First-principles data

compound	space group	experiment	theory	enthalpy of formation [eV per atom]
beta-gallium(II) sulfide	P63/mmc	formation enthalpy -209.3 kJ/mol (298 K)	PBE+D3(BJ)	-0.7